Simulation summary

V_O in a-InGaZnO4 (cooling rate 3 K/ps) (mean over samples, Fermi level at the conduction band minimum, against ½O2) was studied in HSE (remark: a learned potential made the glass; not checked against measurements), where its E_f at the most stable site (q = +2) equals 2.17 eV and its E_f at the most stable site (q = 0) equals 2.60 eV.